First-principles data

Q: What does optB88-vdW give for ordered HfTe1.25S0.75 (space group Cm) (remark: doubtful: it includes the strain energy of another functional's geometry)?
A: The ΔE_mix vs. P-3m1 HfS2 and P-3m1 HfTe2 is 24.90 meV per atom.